DFT results

crystal & system & theory & remark & ΔE of fission into supported clusters of size 3 and 3 [eV] \\
\hline
Co_6 on TiN(111):O, with O in all sites of the next N layer & lowest form found, unreacted with the surface & RPBE & the same calculation in r2SCAN+rVV10 missed its lab check; rests on an intact structure that is metastable against reacting with the surface; an idealized termination & 1.49 \\